When triclinic PdRuF₅ [P-1] is calculated with r²SCAN, the nearest neighbours (Ru–F) is 1.94 Å and the nearest neighbours (Pd–F) is 2.15 Å.
We ran r²SCAN on monoclinic NaFeTiS₃ [P2₁/m] and found that its nearest neighbours (Fe–S) is 2.24 Å, its nearest neighbours (Ti–S) is 2.46 Å and its nearest neighbours (Na–S) is 2.82 Å.
We ran r²SCAN on orthorhombic La₃ZnSn₂ [Pnma] and found that its nearest neighbours (Zn–Sn) is 2.79 Å, its nearest neighbours (La–Zn) is 3.07 Å and its nearest neighbours (La–Sn) is 3.31 Å.
When orthorhombic ZrCo₅Zn₇ [Imm2] is calculated with r²SCAN, the nearest neighbours (Co–Co) is 2.38 Å, the nearest neighbours (Co–Zn) is 2.45 Å, the nearest neighbours (Zn–Zn) is 2.55 Å and the nearest neighbours (Zr–Zn) is 2.79 Å.
We ran r²SCAN on monoclinic Rb₂Na₂OsO₆ [C2/m] and found that its nearest neighbours (Os–O) is 1.86 Å, its nearest neighbours (Na–O) is 2.35 Å and its nearest neighbours (Rb–O) is 2.75 Å.
We ran r²SCAN on tetragonal MgZrMn₂Ge₂ [P4mm] and found that its nearest neighbours (Mn–Ge) is 2.58 Å, its nearest neighbours (Mg–Ge) is 2.76 Å and its nearest neighbours (Zr–Ge) is 2.78 Å.
When tetragonal W₃Cr₂ [P4/mmm] is calculated with r²SCAN, the nearest neighbours (W–Cr) is 2.62 Å and the nearest neighbours (W–W) is 2.70 Å.
When orthorhombic Rh₃Pt₃Sn₂ [Pmmm] is calculated with r²SCAN, the nearest neighbours (Rh–Sn) is 2.76 Å, the nearest neighbours (Rh–Pt) is 2.78 Å and the nearest neighbours (Pt–Pt) is 2.80 Å.
We ran r²SCAN on YRhB4 [I4/mmm] and found that its nearest neighbours (B–B) is 1.69 Å, its nearest neighbours (Rh–B) is 2.19 Å and its nearest neighbours (Y–B) is 2.86 Å.
We ran r²SCAN on orthorhombic Mg₂FeCuGa₄ [Amm2] and found that its nearest neighbours (Fe–Ga) is 2.48 Å, its nearest neighbours (Cu–Ga) is 2.51 Å, its nearest neighbours (Mg–Cu) is 2.72 Å and its nearest neighbours (Mg–Fe) is 2.73 Å.
When monoclinic ThZr₂F₁₂ [C2/m] is calculated with r²SCAN, the nearest neighbours (Zr–F) is 2.02 Å and the nearest neighbours (Th–F) is 2.34 Å.
We ran r²SCAN on tetragonal Hf₂ZrGeO₈ [I-42m] and found that its nearest neighbours (Ge–O) is 1.77 Å, its nearest neighbours (Hf–O) is 2.03 Å and its nearest neighbours (Zr–O) is 2.18 Å.